Simulation summary

We ran SevenNet-l3i5 (machine-learned potential) on MgHfNi4 [F-43m] and found that its volume is 13.3 Å^3/atom.

When W₂SSe₃ [P3m1] is calculated with r2SCAN+D3(BJ), the length of lattice vector a is 3.265 Å, the length of lattice vector c is 12.90 Å, the density ρ is 8.874 g cm⁻³ and the mean distance to the closest neighbouring atom is 2.490 Å.

We ran r²SCAN on Ti₄Fe₅Ga [P4/mmm] and found that its length of lattice vector a is 2.933 Å, its length of lattice vector c is 14.48 Å, its density ρ is 7.202 g cm⁻³ and its mean distance to the closest neighbouring atom is 2.510 Å.

We ran SCAN on Mg2Al2MnS6 [C2/m] and found that its net magnetic moment μ is 0.45 Bohr magnetons per atom.

We ran PBEsol on Ba3ZnAs2O [P4/mmm] and found that its volume is 32.2 Å^3/atom.

When CdZn₅SSe₅ [P3m1] is calculated with PET-MAD-S 1.6 (machine-learned potential), the formation energy is -0.86 eV/atom.

When NbMoGa₆ [P4/mmm] is calculated with OFR2 (remark: doubtful: it includes the strain energy of another functional's geometry), the formation energy is -0.20 eV/atom.

When Y3AsO6 [R-3] is calculated with PBEsol, the electron effective mass is 2.30 m0.

When Ba2MgP2 [Cmc21] is calculated with PET-MAD-S 1.6 (machine-learned potential), the volume is 30.6 Å^3/atom.

We ran SevenNet-l3i5 (machine-learned potential) on Ti5Cu7 [P-3m1] and found that its formation energy is -0.07 eV/atom.

We ran PBEsol on CaYFe₂O₅ [P4/mmm] and found that its volume is 11.1 Å^3/atom.

We ran r2SCAN+D3(BJ) on C₁₄H₄Te₁₂ [P1̄] and found that its calculated band gap Eg is 0.35 eV.

When Pd₃WSSe₄ [P3m1] is calculated with r²SCAN (remark: doubtful: it includes the strain energy of another functional's geometry), the formation energy is 0.00 eV/atom.

When Ti₆Ge₂Si [P6̄2m] is calculated with PBEsol, the bulk modulus B is 144 GPa.

We ran r²SCAN on Ba₃SrSn₂O₆ [P3̄m1] and found that its volume is 20.1 Å^3/atom.

When Ti2Ni3 [Cmcm] (+3% uniaxial strain along [100], other dimensions held) is calculated with PBEsol, the mean density of states in a window of roughly ±0.2 eV centred on EF is 0.783 states/eV per atom, the ΔE vs. the undeformed cell is 9.320 meV per atom and the longitudinal stress in uniaxial tension (+) or compression (−) is 7.975 GPa.

When CaPdGa [P2₁/c] (biaxial ε∥ = +3%, (100) plane) is calculated with r²SCAN, the longest Ga–X distance (X = first-shell neighbor) is 2.816 Å and the perpendicular strain ε⊥ along the (100) normal is -2.836 %.

We ran HSE06 on BaCuPS₄ [I4̄] and found that its calculated smallest direct gap is 3.483 eV.

When 1T-NbS2 [P-3m1] (-1.2% uniaxial strain along [1-100]) is calculated with r2SCAN+D3(BJ), the volume is 19.0 Å^3/atom.

When LiAgAl₂Se₄ [I4̄2m] is calculated with PBEsol, the G_Hill is 17.72 GPa, the VRH-averaged elastic modulus E is 47.59 GPa, the C11 is 65.92 GPa, the C12 is 48.95 GPa and the C13 is 39.41 GPa.

We ran r²SCAN on RbCrVCl6 [P-31c] (remark: doubtful) and found that its electron effective mass is 4.70 m0.

When Pt₅NiCu₄ [P4/mmm] is calculated with PBEsol, the reflectivity R(λ = 589 nm) is 68.57 %, the 589 nm refractive index is 2.041, the optical extinction coefficient at a wavelength of 589 nm is 4.090, the 193 nm refractive index is 1.431 and the optical extinction coefficient at a wavelength of 193 nm is 1.641.

We ran SevenNet-l3i5 (machine-learned potential) on Ba₂ZnWO₆ (barium zinc tungstate) [Fm3̄m] and found that its G_Hill is 44.36 GPa, its VRH-averaged elastic modulus E is 118.8 GPa, its C11 is 151.5 GPa, its C12 is 107.9 GPa, its C44 is 71.05 GPa and its Poisson's ratio (Voigt–Reuss–Hill average) is 0.338.

When Ga₄NP₂Sb [P3m1] is calculated with PET-OMat-S (machine-learned potential), the bulk modulus B is 67 GPa.

When HfTi₃Bi₂P₂ [P3m1] is calculated with PET-MAD-S 1.6 (machine-learned potential), the C44 is 93.56 GPa, the Poisson's ratio (Voigt–Reuss–Hill average) is 0.246, the polycrystalline longitudinal sound velocity is 4.781 km/s, the polycrystalline transverse sound velocity is 2.776 km/s and the θD from the mean sound velocity is 341.9 K.

When VSnS₂Se₂ [C2/m] is calculated with rev-vdW-DF2, the formation energy is -0.56 eV/atom.

We ran r2SCAN+D3(BJ) on C₅H₅BO₄ [P2₁/c] (biaxial ε∥ = +1.2%, (001) plane) and found that its longest B–X distance (X = first-shell neighbor) is 1.363 Å.

When CaMg₂Pt [Cmcm] is calculated with HSE06, the mean density of states in a window of roughly ±0.2 eV centred on EF is 0.415 states/eV per atom.

When MnZnF₄ [P1̄] is calculated with PET-OMat-S (machine-learned potential) (remark: not the ground state), the G_Hill is 28.03 GPa, the VRH-averaged elastic modulus E is 75.52 GPa, the Poisson's ratio (Voigt–Reuss–Hill average) is 0.347, the polycrystalline longitudinal sound velocity is 5.303 km/s, the polycrystalline transverse sound velocity is 2.566 km/s and the θD from the mean sound velocity is 367.4 K.

When Pd₃Co₄Ru [Cm] is calculated with PET-OMat-S (machine-learned potential), the formation energy is 0.12 eV/atom.

When Sc₄PdAu₂Ga [R3̄m] is calculated with LAK, the mean density of states in a window of roughly ±0.2 eV centred on EF is 0.585 states/eV per atom.

When MgMnSi [P4/nmm] (uniaxial strain ε = -1.2% along [001]) is calculated with MVS, the mean density of states in a window of roughly ±0.2 eV centred on EF is 0.536 states/eV per atom, the spin polarization ratio near the Fermi energy is 3.96 % and the largest local magnetic moment (spin contribution) is 2.897 μ_B.